r2SCAN meta-GGA gives I_Se (site 5 of 5) in Cd3Mg3Se5Te (P3m1, no. 156) (on 1 of 20 sublattice sites) a lattice constant a of 4.371 Å, a lattice constant c of 21.17 Å, a mean distance from the doped site to its 4 nearest neighbours of 2.971 Å and a change in volume per atom of 2.106 %.

HSE06 hybrid DFT predicts that a (1 0 1)-oriented ZnNi2Y3 surface (P4/mmm, no. 123) (12.9 Å thick layer) has a theoretical band gap of 0.00 eV.

r2SCAN meta-GGA predicts that a (11-20)-oriented IrB3 surface (P6_3/mmc, no. 194) (7.3 Å thick layer) has a work function of 5.37 eV.

DD-r2SCANH gives neutral Ne_i in HgScCsF6 (P312, no. 149) (27-atom supercell) a theoretical widest gap near the Fermi level of 8.882 eV and a theoretical gap between filled and empty levels of 8.882 eV.

PBEsol+SOC predicts that MnAu3 (P63/mmc) (remark: not the ground state) has a net moment of 1.08 μB/atom.

OFR2 predicts that Bi_Te (site 4 of 6) in Hg2BeTe3 (P3m1, no. 156) (on 1 of 24 sublattice sites) (remark: doubtful: the moment doesn't fit the electron count, so bands are partly filled on this k-mesh) has a theoretical gap between filled and empty levels of 0.000 eV.

DFT (PBEsol) predicts that a (0 1 0)-oriented ZnNiRh4 surface (C2/m, no. 12) (3.9 Å thick layer) has a spin polarisation near the Fermi level of -14.53 % and a largest spin moment on one atom of 0.411 μB.

HSE06 hybrid DFT predicts that ordered CuCNSe0.25S0.75 (R3m, no. 160) has a density of 2.984 g/cm³, a mean distance to the nearest neighbour of 1.486 Å, a lattice constant a of 7.891 Å, a lattice constant c of 16.51 Å, a mean distance from S to its nearest neighbour of 1.665 Å and a mean distance from Se to its nearest neighbour of 1.816 Å.

DFT-LDA predicts that a (1 0 0)-oriented ordered In0.8Al0.2P0.8As0.2 surface (I-4m2, no. 119) (8.3 Å thick layer) (remark: doubtful: it includes the strain energy of another functional's geometry) has a surface energy of 0.79 J/m2.

HSE06 hybrid DFT gives the (010) surface of HfCo6Ga5 (Cmmm) (12.2 Å film) (remark: doubtful) a work function of 4.50 eV.

r2SCAN meta-GGA gives a (0 0 1)-oriented BiRuPb2O6 surface (P2_1/c, no. 14) (12.5 Å thick layer) (remark: not the ground state) an ionization energy of 4.60 eV.

DD-RSH-CAM gives Ba3SeO6 (R-3, no. 148) a theoretical widest gap near the Fermi level of 6.168 eV and a theoretical gap between filled and empty levels of 6.168 eV.

r2SCAN meta-GGA predicts that In2BaPo4 (I422, no. 97) has an elastic constant C33 of 48.46 GPa, an elastic constant C44 of 13.85 GPa, a Poisson's ratio (Hill average) of 0.254, a longitudinal speed of sound in a polycrystal of 2.305 km/s, a transverse speed of sound in a polycrystal of 1.323 km/s and an elastic Debye temperature of 126.9 K.

Experimentally, undoped V2Mg3O8 (Cmce) has an optical gap of 3.85 eV (fundamental absorption boundary, optical absorption). HLE17 predicts that Te_Mg (site 2 of 2) in V2Mg3O8 (Cmce, no. 64) (on 1 of 6 sublattice sites) has a theoretical widest gap near the Fermi level of 1.355 eV and a theoretical gap between filled and empty levels of 0.000 eV.

DFT (PBEsol) predicts that BaSrBi2O5 (Pnma) has a theoretical band gap of 2.29 eV.

PBEsol+DMFT gives V2Ta3CN4 (P-6m2, no. 187) a largest lasting moment of a d shell in the paramagnet of 0.217 μB and a largest instantaneous moment of a d shell of 1.730 μB.

optPBE-vdW predicts that a (0 1 0)-oriented In4Ag5 surface (P-1, no. 2) (9.1 Å thick layer) (remark: doubtful: it includes the strain energy of another functional's geometry) has a surface energy of 0.63 J/m2.

optPBE-vdW gives ordered Cs0.5Rb0.5SbS2 (C2, no. 5) a hole mass (harmonic mean over directions) of 2.124 m_e.

DFT (PBEsol) predicts that In6Al7 (R-3m) has a density of states within about 0.4 eV of the Fermi level of 0.426 states/eV per atom.

HSE06 hybrid DFT predicts that a neutral As-on-Ga antisite (site 5 of 6) in Ga6P2AsSb3 (P1) (24-atom cell, from the pure elements) (remark: doubtful: it includes the strain energy of another functional's geometry) has a defect formation energy of 2.00 eV.

WC predicts that a (1 1 0)-oriented Zn2AgY3 surface (P4/mmm, no. 123) (10.0 Å thick layer) has a work function of 2.71 eV.

DFT (PBEsol) predicts that Ta2PbBaO6 (P4/mmm, no. 123) has a volume of 13.4 Å³/atom.

SevenNet-l3i5 (machine-learned potential) gives neutral La_Mg (next to 1 Au, 5 La, 4 Mg and 2 Pd) in AuPdLa2Mg4 (Amm2, no. 38) (32-atom supercell, referenced to the pure elements) a defect formation energy of 0.42 eV.

r2SCAN+rVV10 predicts that neutral H_i in AlMnTlF6 (P312, no. 149) (27-atom supercell) has a net spin moment of the cell of 14 μB and a largest spin moment on one atom of 4.429 μB.

optB88-vdW predicts that a two-dimensional structure of Nb2CSTe (P3m1, no. 156) (2-layer slab) (remark: doubtful) has a work function of 6.03 eV.

DFT (PBEsol) gives a (110)-oriented film of Yb2Si2O7 (thickness ≈ 11 Å) a lattice constant a of 4.758 Å, a lattice constant b of 5.585 Å, a mean distance to the nearest neighbour of 1.732 Å and a height between the outermost atoms of 9.585 Å.

HSE06 hybrid DFT gives ordered Al0.5In1.5O3 (Imm2, no. 44) (remark: doubtful: the cell and its end members may not have kept one structure) an energy of mixing from Al2O3 and In2O3 in the P63/mmc structure of 159.4 meV/atom.

PET-OMat-S (machine-learned potential) gives ordered Hf0.5Ti0.5Si2 (Pmma, no. 51) an energy of formation of -0.55 eV/atom.

r2SCAN meta-GGA predicts that a (0 1 0)-oriented Zn2Ca3Si4 surface (C2/m, no. 12) (6.1 Å thick layer) (remark: doubtful: the cell's symmetry or starting geometry may have kept it from a lower structure) has a work function of 3.78 eV.

HSE06 hybrid DFT predicts that Cl substituting for O (next to 2 Sc) in La3ScO6 (Amm2) (1 in 18) has a theoretical widest gap near the Fermi level of 4.287 eV, a theoretical gap between filled and empty levels of 0.682 eV, a net spin moment of the cell of 1 μB and a largest spin moment on one atom of 0.148 μB.

PET-MAD-S 1.6 (machine-learned potential) gives Cu7Au (P-6m2) a transverse speed of sound in a polycrystal of 2.084 km/s and an elastic Debye temperature of 301.7 K.

DFT (PBEsol) gives a (110) film of Hf3SiN (about 10 Å thick (on the ordered crystal's own axes), with Zr for the outermost Hf) a mean distance to the nearest neighbour of 2.270 Å, a height between the outermost atoms of 8.492 Å and a distance from a replaced site to the nearest atom of the rest of the film of 2.116 Å.